Computed values

According to HSE06, a substitutional Se impurity at the N site (Se_N) in Al₆C₃N₂ (R-3m) (on 1 of 8 sublattice sites) (remark: doubtful) has a total spin magnetic moment of the cell of 0.500 Bohr magnetons and a maximum site-projected spin moment of 0.016 Bohr magnetons.

According to GAM, a neutral Mn interstitial in Mg14MnBi (P-6m2) (32-atom cell, from the pure elements) (remark: doubtful: it includes the strain energy of another functional's geometry) has an energy of formation of 2.96 eV.

According to PBEsol, a (100) slab of CaPt₂Ga₂ (P4/nmm) (t_film = 6.1 Å) has a work function Φ of 3.94 eV.

At the HSEsol level, a (10-10) slab of dihafnium silicide (Hf₂Si) (P-62m) (t_film = 6.3 Å) shows a work function Φ of 4.02 eV.